Calculated properties

- orthorhombic B3As2N (No. 36): GLLB-SC electron effective mass m* 0.35 m0
- KCdP (P63/mmc): PET-OMat-S (machine-learned potential) formation enthalpy -0.36 eV per atom